First-principles data

aqueous conversion of [Zr(CHO2)(OH)3(H2O)2] (octahedral, singlet, ligand bound by 1 carboxyl O) to [Zr(CHO2)(OH)3(H2O)3] (pentagonal bipyramidal, singlet, ligand bound by 1 carboxyl O), balanced by liquid water; ligand, in any protonation state: formate by ωB97M-V/SMD//B3LYP-D4 with 12 explicit outer waters and a learned potential's vibrations (remark: not checked against measurements; unsure by about 10 kJ/mol) -> standard-state Gibbs free energy change (25 °C) 18.0 kJ mol⁻¹
diamond cubic Si, C–Sb complex (C$_{\mathrm{i}}$–Sb$_{\mathrm{Si}}$), charge +1, atom: Si with 1 C at 1.77 Å, 2 Si at 2.31 Å and 1 Sb at 2.69 Å, 1.8 Å from the defect by HSE06 ΔSCF on r2SCAN geometries (remark: such values missed their lab check; one k-point can split like atoms by about 0.3 eV; the frozen core may make Si's shifts 10 to 20% too large) -> Si 2p binding energy shift with respect to the pristine bulk 0.77 eV